Crystal & Symmetry & Functional & Hole effective mass m_h* harmonically averaged over directions [m_0] & Hill shear modulus [GPa] & Aggregate Young's modulus Y (VRH) [GPa] & Poisson's ratio (Hill) \\
\hline
AuAsCO & P21/m & rVV10 & 0.375 & 5.33 & 14.17 & 0.330 \\